DFT results

Compound; Symmetry; System; Theory; Remark; Energy of formation [eV/atom]
GdCu2Ge2; I4/mmm; -; PET-OMat-S (machine-learned potential); -; -0.51
AuCoS2; C2/c; -; DFT-PBEsol; -; -0.35
HfCrNi6; Pmm2; -; DFT-r2SCAN; -; -0.18
Sc4ZrAg5; P4/mmm; -; DFT-r2SCAN; -; -0.21
SrBaO4; C2/m; -; AM05; -; -2.10
Rh3IrAl4; P4/mmm; -; AM05; -; -1.05
Cu2CdSnTe4; Ama2; -; SevenNet-l3i5 (machine-learned potential); -; -0.22
C18H4Br4N4S4; P-1; -; r2SCAN+D3(BJ); -; 0.07
K6H4ClF; C2/m; -; DFT-r2SCAN; -; -1.03
ordered In0.375Ga0.625P0.625As0.375; Pmm2; -; DFT-HSE06; doubtful: it includes the strain energy of another functional's geometry; -0.41
LaAuSe2; Pnnm; -; MACE-MPA-0 (machine-learned potential); -; -1.29
RbLi2AsCl6; R-3; -; DFT-HSE06; doubtful: it includes the strain energy of another functional's geometry; -1.45
FeCoSe; P-3m1; -; rev-vdW-DF2; -; -0.04
BSc3Al3Sb7; R3m; -; DFT-r2SCAN; -; -0.21
Mg4BC; P-3m1; P-3m1 order with 0% unlike pairs; DFT-PBEsol; -; 0.28
AuPb4P2; C2/m; -; DFT (LDA); doubtful: it includes the strain energy of another functional's geometry; 0.13